Simulation summary

Crystal	System	Theory	Remark	Quadrupole coupling C_Q of ¹⁷O [MHz]
InGaZnO₄ (amorphous)	O atom (bonded to 1 In, 1 Ga and 2 Zn; 3.94 Å from the defect) at interstitial H (charge -1; as a hydroxyl; nearest metals Zn at 2.6 Å, Ga at 2.7 Å, In at 2.7 Å, Zn at 2.8 Å and Ga at 2.8 Å)	LAK on r2SCAN geometries	such values missed their lab check; a learned potential made the glass; metals trap two of the electrons, and in HSE06 such forms are almost never as stable as charge +1; the sign means little, as η is near 1	-2.22